Computed values

an extra Al atom in amorphous GeSe, charge +3, mean over cells' lowest sites
functional: r2SCAN
remark: this method missed its lab check; a learned potential made the glass
nearest-neighbor distance of Al: 2.36 angstrom